{"compound": "4H-silicon carbide", "space_group": "No. 186", "system": "nearest-neighbor O_C–O_C pair, energetically preferred configuration in each charge state", "method": "HSE06", "remark": "a charge isn't stable at this strain; not checked against measurements", "formation energy at +2% (001) biaxial strain relative to the unstrained crystal, charge state -1, Fermi level at the valence band maximum [meV]": -208, "change in defect formation energy at -1% strain under uniaxial stress along [100] for charge state -1, most favorable orientation, Fermi level at the VBM [meV]": -63, "change in defect formation energy at +1% strain under uniaxial stress along [100] for charge state -1, most favorable orientation, Fermi level at the VBM [meV]": -70}
{"compound": "α-quartz germania", "space_group": "No. 152", "system": "nearest-neighbor H_i–F_O pair, energetically preferred configuration in each charge state", "method": "HSE06", "remark": "the pair may not be bound; it may have changed its form; not checked against measurements", "formation energy at +2% (001) biaxial strain relative to the unstrained crystal, charge state +2, Fermi level at the valence band maximum [meV]": 32}